First-principles data

We ran HSE on GaAl2ScO6 [R3] and found that its calculated widest gap near the Fermi level is 6.576 eV and its calculated gap between filled and empty levels is 6.576 eV. We ran GGA-PBEsol on a neutral sulfur monovacancy (site 8 of 8) in a sheet of TiZr2HfS8 (36 atoms/cell) (remark: doubtful) and found that its net spin moment of the cell is 0.438 μB and its largest spin moment on one atom is 0.064 μB. When a (001)-oriented Pt4CaGe2 surface [P42/mnm] (slab thickness = 3.9 Å) is calculated with GGA-PBEsol, the work function is 4.23 eV. When RuCs2F2Br4 [I4/mmm] is calculated with SevenNet-0 (machine-learned potential) (remark: doubtful: it relaxed to a cell whose proportions differ from the given one's by over 8%), the volume is 33.1 Å³ per atom. When the (101) surface of InGaTe2 [I4/mcm] (10.4 Å film) is calculated with HISS, the calculated smallest direct gap is 0.877 eV. We ran HSE on iridium at the tantalum position (3-fold site) in hexagonal perovskite Ta4Ba5O15 (1 of 4 replaced) (remark: doubtful: differences from other cells or methods may come from unequal k-meshes, smearings or other settings) and found that its largest spin moment on one atom is 0.907 μB. When Hf substituting for Ca in CaAgCu4 [F-43m] (1 in 4) is calculated with r2SCAN+SOC, the density of states within about 0.4 eV of the Fermi level is 0.449 states/eV per atom. We ran r²SCAN on the (110) surface of disilicon carbide (Si2C) [I41/amd] (slab thickness = 8.0 Å) and found that its density of states within about 0.2 eV of the Fermi level is 0.158 states/eV per atom. When a neutral Al vacancy (site 4 of 4) in In2Al4P5Sb [P3m1] (36-atom cell) is calculated with HSE (remark: doubtful: the moment doesn't fit the electron count, so bands are partly filled on this k-mesh), the calculated widest gap near the Fermi level is 0.870 eV, the calculated gap between filled and empty levels is 0.000 eV, the net spin moment of the cell is 2 μB and the largest spin moment on one atom is 0.324 μB. When the (001) surface of scandium monogermanide (ScGe) [I41/amd] (slab thickness = 10.0 Å) is calculated with AM05, the density of states within about 0.2 eV of the Fermi level is 0.768 states/eV per atom. When the (110) surface of MgSc3Ir2 [P4/mmm] (4.4 Å film) is calculated with r2SCAN+SOC (remark: doubtful: it includes the strain energy of another functional's geometry), the surface energy is 1.37 J/m². We ran r²SCAN on ditin trioxide (Sn2O3) [R-3] and found that its hole mass (harmonic mean over directions) is 0.661 m_e.